Computed values

formula	symmetry	case	functional	lowest optical phonon at the zone centre (negative if imaginary) [cm⁻¹]
rock-salt indium monoselenide	No. 225	+2% uniaxial strain along [001]	DFT-LDA	75.40